r²SCAN gives NaCa3Gd4Ti3Ta4NbO28 (P1) an elastic shear modulus of 101 GPa and a Young modulus of 253 GPa. r²SCAN predicts that a (331)-oriented LuPtSn surface (F-43m) has a surface energy σ of 1.3 J/m2. r²SCAN gives a (114)-oriented MgHgCd₂S₄ surface (I-42m) a surface energy σ of 0.6 J/m2. r²SCAN predicts that a (0001)-oriented Fe₈Co₃Ni surface (P-3m1) has a work function of 4.0 eV.